HfCuNiAl [F-43m] by PBEsol -> ΔHf -0.51 eV per atom
Fe₈Mo [I4/mmm, no. 139] by PBEsol (remark: doubtful) -> ΔHf 0.03 eV per atom
SnGe₄C [I4̄m2, no. 119] by PBEsol -> ΔHf 0.50 eV per atom
AgRh₂Ru₃ [P3m1, no. 156] by r2SCAN+rVV10 -> ΔHf 0.16 eV per atom